When Ga on Al's site next to interstitial O in alpha-Al2O3 (R-3c) (charge +1, C1 symmetry, local vibrational mode: the only one, mainly a stretch of O-O) is calculated with RPBE at r²SCAN's lattice (remark: its lab check passed, but had no case like this), the mode frequency (harmonic) is 1093 cm-1.

When N substituting for O at the (100) twin boundary in monoclinic HfO2 (substituting on the most open O site, charge -1, one solute atom per 1.10 nm²) is calculated with r²SCAN (remark: not checked against measurements; no finite-size charge correction), the E_seg relative to a substitutional site in bulk HfO2 (negative if bound) is 0.52 eV.

When the dissociation of adsorbed SiCl2CH3 into adsorbed SiClCH3 and Cl on Si/Ti-terminated C54 TiSi2(131) (a < b < c setting) is calculated with harmonic transition-state theory on rev-vdW-DF2 (remark: this method missed its lab check on barriers), the log10(k1/s⁻¹), forward step, T = 200 °C is 12.4, the log10(k1/s⁻¹), forward step, T = 300 °C is 12.5, the log10(k1/s⁻¹), forward step, T = 400 °C is 12.6 and the log10 of the site-normalized backward rate constant in s⁻¹ at unit coverages, 300 °C is 8.2.

When an In atom (bonded to 5 O and 1 H; to 5 O without the defect; 2.36 Å from the defect) at interstitial H (charge -1; as H on metal; nearest metals Zn at 1.7 Å, In at 2.2 Å, In at 2.4 Å, Zn at 3.1 Å and In at 3.1 Å) in indium zinc oxide (amorphous, 5 In per 1 Zn) is calculated with r²SCAN (remark: not checked against measurements; a learned potential made the glass; usually not the lowest form at this charge; includes a lasting rearrangement of the glass; without the cell's charged background, about 0.2 eV higher per unit of positive charge; with the core hole its sign may differ), the In 1s binding energy shift without final-state effects, relative to the In average in the defect-free film is -0.14 eV and the initial-state ΔBE(In 1s) vs. the same atom without the defect is 0.07 eV.

When a surface Ti atom (bonded to 5 O, and to I of the adsorbate; 1.5 Å below the adsorbate-free surface's top heavy atom) beside reacted SiH2I2 (split into H2ISi (on O) and I (on Ti)) on hydroxylated anatase TiO2(001), with 4.7 terminal OH per nm² (coverage 0.78 per nm²) is calculated with r²SCAN on r²SCAN+rVV10 geometries (remark: the real surface's full reconstruction is left out; other products may be lower), the ground-state q_Bader(Ti) is 2.25 e and the Bader charge of Ti with the core hole (hole charge included) is 2.00 e.

When a B-on-O substitution (B(O)) in wurtzite zinc oxide (P63mc, #186) (charge state +3, off-site B (interstitial–vacancy-like), free-carrier scattering neglected, defect concentration 1×10²⁰ cm⁻³, directionally averaged) is calculated with HSE06 (partly with r²SCAN force constants) + T-matrix and Boltzmann transport (remark: the same calculation in r2SCAN missed its lab check on dopants that give free carriers; the defect's scattering is probably a little low; from a small supercell, whose images affect the defect strongly; the force constants are rough), the lattice thermal conductivity (T = 300 K, boundary mean free path Λb = 20 nm) is 6.68 W/(m K), the lattice thermal conductivity (T = 300 K, boundary mean free path Λb = 100 nm) is 9.79 W/(m K) and the lattice thermal conductivity (T = 300 K, boundary mean free path Λb = 1000 nm) is 13.7 W/(m K).

When the band of the antisymmetric N-C stretch of CH3 bonded to N (2 modes per cell) at the reacting site after the step Si-H* + HfCp(NMe2)3 → Si-Hf(C5H5)(NMe2)2* + HNMe2 on Si(100)-(2×1), with one H on each dimer atom (1.2 nm² cell) is calculated with r²SCAN+rVV10 (remark: the product may have lower forms), the harmonic vibrational frequency (intensity-weighted average) is 1172 cm-1.

When Al on the Co site at the coincidence interface between B20 CoSi(001) and Ti-terminated TiN(111) (one solute atom per 1.15 nm², with TiN strained 1.5% and -2.4% to fit a 6:15 surface-cell match at 0° rotation) is calculated with r²SCAN (remark: not checked against measurements; an idealized interface, with no sites tried inside the TiN; r2SCAN probably overstates its magnetism; the host has moments that may be an artifact; the interface was relaxed in a higher electronic state; the conductor would break within itself first), the E_seg at the TiN fracture surface vs. a bulk CoSi substitutional site (negative = bound) is -0.29 eV.

We ran GGA-PBEsol on a kink in a step parallel to the [1-11] direction on the (110) facet of cubic RuAl (ruthenium aluminide) (Pm-3m, #221) (unreconstructed, obtained from the kinked (10 7 -2) surface (d_kink = 12.0 Å, L_terrace = 8.9 Å), the kink variant short of 0.5 Al atoms compared with bulk and terrace stoichiometry) (remark: not checked against measurements; not converged with the slab's thickness or the k-mesh; negative in at least one functional, perhaps from numerical error or the kinks' interaction; may include a rearrangement that the flat terrace's cell can't make; depends on the convention for the step's length, here its perpendicular projection) and found that its kink formation energy at chemical potentials midway between the pure elements' limits is 876 meV.

When an In atom (bonded to 6 O; 2.79 Å from the defect) at two interstitial H from a split H2 (charge 0; as one H on metal and a hydroxyl; the metals nearest to either H are Zn at 1.7 Å, Zn at 1.8 Å, Zn at 2.2 Å, In at 2.6 Å and In at 2.8 Å) in amorphous multicomponent oxide with In, Ga and Zn cations in a mole ratio of 2:1:3 is calculated with LAK on r²SCAN geometries (remark: such values missed their lab check, which had only other elements; a learned potential made the glass), the nuclear quadrupole interaction constant C_Q(¹¹⁵In) is -360 MHz.

When gaseous Sn(Me-amd)2 (name: bis(N,N'-dimethylacetamidinato)tin) is calculated with B2GP-PLYP-D3(BJ)//ωB97X-D3(BJ) (remark: not checked against measurements; the ion is at best metastable; a dipole-bound anion wouldn't show in this basis), the AEA (anion rearranges) is -0.08 eV.

We ran PBEsol ΔSCF on r²SCAN geometries on the Mg-Se pair (Mg(In)–Se(P)) in zinc-blende indium phosphide (F-43m, #216) (charge 0, atom: Mg with 3 P at 2.49 Å and 1 Se at 2.63 Å, part of the defect) (remark: such values missed their lab check, which had only other elements; one k-point can split like atoms by about 0.3 eV; the frozen core may make Mg's shifts 10 to 20% too large) and found that its Mg 2p binding energy minus that of magnesium substituting for indium in charge state -1 is 0.55 eV.

When a Mo atom (in F5Mo; bonded to 5 F, and to Pt of the surface) of the adsorbed product of the step MoF6 → MoF5* + F* on bare (111)-oriented platinum surface (adsorbed at an areal density of 0.94/nm²) is calculated with RPBE ΔSCF on r²SCAN+rVV10 geometries (remark: not checked against measurements; the program warned about the relaxation's electronic state; the product may have lower forms; less sure for a transition metal in a compound), the shift in Mo 3d5/2 core ionisation energy (binding energy plus adsorbate-free surface work function) relative to molybdenum attached to 6 F in MoF6 gas is -6.37 eV.

When Na-doped monoclinic Hf0.5Zr0.5O2 (P21/c) with Na on 6.25% of cation sites and charge-compensating vacancies on 4.69% of O sites (0 GPa, Hf15Zr15Na2O61 quasirandom supercell, single configuration) is calculated with r²SCAN+rVV10, the effective CN of Na is 5.2, the d_mean(Na), bond length is 2.263 Å, the effective CN of Hf is 6.5, the d_mean(Hf), bond length is 2.118 Å, the effective CN of Zr is 6.4 and the d_mean(Zr), bond length is 2.129 Å.

When the F-Hf pair (F(O)–Hf(Y)) in bixbyite yttrium oxide (charge -2, spin 1, on the Y site with 6 O at a mean 2.28 Å, about C1 symmetry, nucleus: Y with 5 O at 2.26 to 2.34 Å and 1 F at 2.32 Å, 3.69 Å from the atom with the most spin) is calculated with DD-PBE0 on HSE06 geometries (remark: hardly checked against measurements for such a metal; the orbital term is left out, and may be large; the isotropic part lacks core polarization), the isotropic hyperfine constant a of yttrium-89 is -10.7 MHz and the Y-89 axial HFCC b (A∥ = a_iso + 2b) is -0.81 MHz.

We ran GGA-PBEsol on a (597)-oriented surface of NiSi2 (nickel disilicide) (fluorite-type, no reconstruction, stepped surface with (111) terraces ending in a full Si-Ni-Si layer, edge termination ranked third in stability by PBEsol at the midpoint of the chemical potential range, minimum coordination number 4 (on Ni), Si-deficient by 1 atom per period with respect to the crystal and its terraces) (remark: not checked against measurements) and found that its γ_surf (chemical potentials midway between the pure elements' limits) is 1.44 J m-2.

When Co solute at the Σ9 (221)[1-10] STGB in fcc Ir (substitutional (Ir replaced), solute loading 2.25 atoms per nm²) is calculated with GGA-PBEsol, the magnetic moment of the Co solute is 1.60 Bohr magnetons.

When SiH3(ads) on Si-terminated t-WSi2(112) (F precoverage = 16.9 nm⁻²) (in-plane cell area 1.24 nm²) is calculated with optB88-vdW//rev-vdW-DF2 (remark: the same calculation in rev-vdW-DF2 missed its lab check on clean surfaces; the surface itself rearranges; the layer rearranges into a higher form than its reference, and a lower one may exist; the layer has a lower arrangement that the search missed; may include a further rebuilding of the surface), the formation energy relative to SiH4(g) and H2(g) is 0.23 eV.

When the Y-vacancy pair (Y(Al)–V(N)) in wurtzite aluminum nitride (charge -2, spin 1/2, about Cs symmetry, nucleus: Al with 3 N at 1.93 to 1.98 Å, 2.8 Å from the atom with the most spin) is calculated with HSE, the aluminum-27 nuclear quadrupole coupling eQV_zz/h is -10.3 MHz, the η is 0.53, the ∫(ρ↑ − ρ↓) dV over the atom's Voronoi cell is 0.075 electrons, the local s-channel spin population (PAW-sphere projection) is -0.006 electrons, the net p-electron spin within the atom's projector augmented-wave sphere is 0.003 electrons and the atomic d spin population ρd (PAW sphere) is 0.009 electrons.

When the reaction Mo(C6H6)2* → Mo(cyclo[CCHCHCHCHCH])(C6H6)* + H* on Mo/Si-terminated tetragonal MoSi2(110) is calculated with rev-vdW-DF2 (remark: this method puts whole depositions too far uphill), the ΔEr (each adsorbed species calculated separately) is -1.82 eV.

When the aqueous oxidation of the Si-Si bond of Si(NH2)3-SiH3 (a cluster model of silicon-rich nitride) by HO2⁻ (3 additional explicit water molecules, 1 M etchant, stepwise oxidation) is calculated with ωB97M-V/SMD//B3LYP-D4 (remark: this method missed its lab check), the electronic energy of the pre-reaction complex with respect to the separated reactants is -45.7 kJ/mol, the ΔE_elec of TS1 (Si-O formation) vs. separated reactants is -31.6 kJ/mol, the electronic energy change on forming the intermediate adduct from the isolated reactants is -55.9 kJ/mol, the electronic energy of the second transition state relative to the separated reactants (Si-O forms, Si-Si breaks and O-O breaks) is -39.9 kJ/mol and the product complex (PC) electronic energy relative to infinitely separated reactants is -613.8 kJ/mol.

When a vanadium-on-Cd substitution in cubic ordered Mg0.75Cd0.25Te (P-43m, #215) (alloy with ordered site occupancies) is calculated with HSE (remark: spin-orbit coupling matters here, and is left out; less sure for a partly filled d or f shell; the host's gap may be too narrow; this method missed its lab check), the donor level (+/0) above Ev is 0.92 eV and the donor level (+/0) below Ec is 1.84 eV.

We ran RPBE-D3//r²SCAN+rVV10 on CH4 on GaAs(100) (2×2) with As dimers each bearing a single H (not dissociated, surface concentration 0.78E14 cm-2) (remark: not checked against measurements) and found that its adsorption energy (negative if bound) is -0.17 eV.

When the Ca-Ge pair (Ca(Ga)–Ge(Ga)) in wurtzite gallium nitride (charge +1, spin 1/2, about C1 symmetry, nucleus: Ga with 4 N at 1.92 to 1.98 Å, 1.98 Å from the atom with the most spin) is calculated with r²SCAN on HSE06 geometries (remark: the isotropic part lacks core polarization; in a test radical the isotropic part was over 25% off the all-electron value), the ⁶⁹Ga isotropic hyperfine coupling is -83.8 MHz and the anisotropic part (A∥ − a_iso)/2 of the ⁶⁹Ga hyperfine interaction is -2.26 MHz.

When an O atom (bonded to 2 In and 1 Zn; 2.88 Å from the defect) at an O vacancy with one H 2.2 Å away (charge -1; as H on metal; the missing O was bonded to 1 In, 1 Ga and 2 Zn; the metals nearest to the vacant site are Zn at 1.4 Å, Ga at 1.5 Å, Zn at 2.0 Å, In at 2.4 Å and Zn at 3.4 Å) in amorphous multicomponent oxide with In, Ga and Zn cations in a mole ratio of 4:2:3 is calculated with r²SCAN (remark: not checked against measurements; a learned potential made the glass; it may ionize in a larger cell; metals trap two of the electrons, and in HSE06 such forms are almost never as stable as charge +1; without the cell's charged background, about 0.2 eV higher per unit of positive charge; with the core hole its sign may differ), the O 1s binding energy shift without final-state effects, relative to the O average in the defect-free film is -0.38 eV and the initial-state ΔBE(O 1s) vs. the same atom without the defect is -0.03 eV.

We ran r²SCAN + transition-state theory with a kT/h prefactor on a •N=Si2 center near the interface of Si3N4 on Si(001) (3.0 Å into the amorphous Si3N4 from interface 1, total charge 0, reaction: N-H + H′2 → N-H′ + HH′) (remark: one path at one site in one model; the products have a lower arrangement; not checked against measurements) and found that its log10 k_−1 (k_−1 in s⁻¹, reverse step, ZPE-corrected) at 125 °C is -6.8 and its log10 k_−1 (k_−1 in s⁻¹, reverse step, ZPE-corrected) at 400 °C is 1.5.

When C on O's site with added H near the interface of amorphous SiO2 on amorphous InGaZnO4 (model 2) (1.7 Å into the amorphous SiO2 from interface 1) is calculated with HSE (remark: one site in one model; the passivant doesn't stay bonded at the defect), the net spin moment, q = +5 is 0.00 Bohr magnetons.

When the P-vacancy pair (P(Si)–V(Ge)) in zinc-blende Si0.5Ge0.5 (ordered alloy, total magnetic moment 1 μB for q = 0 and 0 μB for q = -1) is calculated with DD-r²SCAN (remark: the same atoms are lower as another defect), the configuration-coordinate difference ΔQ between the q = 0 and q = -1 equilibrium geometries is 5.64 amu^½ Å and the max. atomic displacement, 0/-1 is 0.56 Å.

When an O atom (bonded to 1 S at 1.64 Å and 2 Hf at 2.10 to 2.29 Å; bonded to the added S; 1.7 Å into the amorphous HfO2 from the interface) at an O vacancy with added S (charge +2; 2.6 Å into the amorphous HfO2 from the interface) in a stack of HfO2 on In2O3 (both amorphous) is calculated with PBEsol ΔSCF on HSE06 geometries (remark: atoms' shifts narrowly missed their lab check; one small model of the interface; includes a wider rearrangement of the stack), the O 1s chemical shift relative to the same atom in the absence of the defect is 2.27 eV, the O 1s chemical shift due to initial-state effects, relative to the same atom in the defect-free system is 2.10 eV and the contribution of final-state screening to the oxygen 1s XPS shift compared with the same atom without the defect is 0.17 eV.

We ran GGA-PBEsol on vacancy-compensated Sc-doped ZrO2 in the antipolar Pbca structure, 12.5% Sc on cation sites, 3.12% V_O on O sites (lattice-matched to the polar phase's (111) plane under +2% biaxial strain, own minimum-energy orientation, cation disorder from a single Zr28Sc4O62 SQS) (remark: not checked against measurements) and found that its relative energy ΔE (vs. monoclinic film) is -4.1 meV per formula unit.

We ran rev-vdW-DF2 on the reaction TiN(s) + Ti(CH3CH(CH3)O)4(g) → 2 TiO2(s) + 5 C(s) + 1/2 N2(g) + 7 CH4(g) (remark: this method missed its lab check, putting depositions too far uphill) and found that its electronic reaction energy ΔEr is -5.05 eV, its Gibbs reaction energy at 200 °C, all gases at 1 bar each is -9.42 eV, its Gibbs reaction energy at 300 °C, all gases at 1 bar each is -10.19 eV and its Gibbs reaction energy at 400 °C, all gases at 1 bar each is -10.95 eV.

We ran PBE0-D3(BJ)//ωB97X-D3(BJ) on the gas-phase dissociative ionization e⁻ + Hf(NMe2)3(OAc) → Hf(NMe2)2(OAc) + NMe2⁺ (rearranged) + 2 e⁻ (remark: not checked against measurements) and found that its thermochemical threshold Eth(0 K) is 9.91 eV.